* α-Al$_2$O$_3$(0001) originally bare, then O → 2 F substitution at 10.2 per nm², recoil ejection of AlF from the surface, AlF (bridging ligands included) kicked normal to and out of the surface, 1 Al-O, 3 Al-F and 1 F-Al bonds to the surface, Al lying 2.74 Å below the top atom, 1.37 nm² lateral cell, 0 K: r2SCAN meta-GGA d(Al–O) for the bond to the surface before the kick 1.73 Å, pre-kick mean Al-F bond length to the surface 1.79 Å, d(F–Al) for the bond to the surface before the kick 1.82 Å, length of the group's internal Al-F bond before the kick 1.79 Å, Q$_{Bader}$(group) before recoil 1.68 e, initial Bader charge of the Al recoil atom 2.53 e